## amorphous In-Zn-O with In:Zn = 1:5, O atom (bonded to 2 In and 2 Zn; 3.35 Å from the defect) at an O vacancy (charge 0; the missing O was bonded to 2 In and 2 Zn; nearest metals In at 1.2 Å, Zn at 2.0 Å, In at 2.5 Å, Zn at 2.7 Å and Zn at 3.6 Å)
r2SCAN results
remark: such values missed their lab check; a learned potential made the glass
quadrupole coupling C_Q of ¹⁷O: 4.20 MHz
field-gradient asymmetry η: 0.56